Simulation summary

We ran r²SCAN ΔSCF on r²SCAN+rVV10 geometries on an N atom (bonded to 2 H and N) of intact adsorbed N2H4 on bare CoSi2(111), ending in a Si-Co-Si trilayer (coverage 0.91 per nm²) (remark: its lab check passed, but had no case like this) and found that its N 1s binding energy (referenced to the Fermi level, calibrated to one measured line) is 399.85 eV.